## LiInTeI2 (space group Pmmn)
r2SCAN+rVV10 results
formation energy from the elements: -0.78 eV atom⁻¹

## Hg2AsP2Br (space group C2/c, #15)
r2SCAN+rVV10 results
mass density: 7.23 g/cc
energy relative to the most stable decomposition products: 22 meV per atom
cohesion energy: 2.38 eV atom⁻¹